- monoclinic C3 Cr2 Y2 [C2/m, monoclinic]: r2SCAN shortest distance between two atoms 1.881 Å
- monoclinic Co3 Fe2 Ni4 [C2/m, monoclinic]: r2SCAN shortest distance between two atoms 2.426 Å
- Pt5B2 [C2/c]: r2SCAN shortest distance between two atoms 2.098 Å
- monoclinic Ge2 La2 Pd1 [C2/m, monoclinic]: r2SCAN shortest distance between two atoms 2.484 Å
- monoclinic Ca2 O6 Pb1 Sn1 [P21/c, monoclinic]: HSE06 shortest distance between two atoms 2.060 Å
- clinocervantite (antimony tetroxide): PBEsol shortest distance between two atoms 1.990 Å
- monoclinic As1 N2 S2 Y6 [C2/m, monoclinic]: r2SCAN shortest distance between two atoms 2.480 Å
- BaFeN3 [C2/m]: r2SCAN shortest distance between two atoms 1.174 Å
- monoclinic Ge4 Hf2 Mo3 [P21/c, monoclinic]: r2SCAN shortest distance between two atoms 2.503 Å
- CaLa2Ni4Ga2 [C2/m]: r2SCAN shortest distance between two atoms 2.379 Å
- monoclinic C4 Ru1 Sr3 [C2/m, monoclinic]: r2SCAN shortest distance between two atoms 1.289 Å
- Ga3AlBAs5 [Cm]: HSE06 shortest distance between two atoms 2.090 Å
- monoclinic strontium mononitride (SrN) [C2/m, monoclinic]: r2SCAN shortest distance between two atoms 1.210 Å
- monoclinic Au3 Pd4 Ta2 [C2/m, monoclinic]: r2SCAN shortest distance between two atoms 2.766 Å
- monoclinic As4 Ba3 Mg2 [C2/m, monoclinic]: r2SCAN shortest distance between two atoms 2.500 Å
- monoclinic Cu1 La1 Se3 Sr1 [P21/m, monoclinic]: HSE06 shortest distance between two atoms 2.504 Å
- monoclinic N3 W1 Y1 [C2/m, monoclinic]: HSE06 shortest distance between two atoms 1.798 Å
- PdAgS4 [P2/c]: r2SCAN shortest distance between two atoms 2.054 Å
- monoclinic Au2 Ba8 P1 [C2/m, monoclinic]: PBEsol shortest distance between two atoms 3.067 Å
- monoclinic Bi4 Pt2 Rh1 [C2/m, monoclinic]: r2SCAN shortest distance between two atoms 2.770 Å
- monoclinic La1 N2 [C2/c, monoclinic]: r2SCAN shortest distance between two atoms 1.292 Å
- In6P5As [C2]: HSE06 shortest distance between two atoms 2.554 Å
- monoclinic N3 Sr2 V1 [C2/c, monoclinic]: HSE06 shortest distance between two atoms 1.746 Å
- monoclinic Mo9 W2 [C2/m, monoclinic]: r2SCAN shortest distance between two atoms 2.732 Å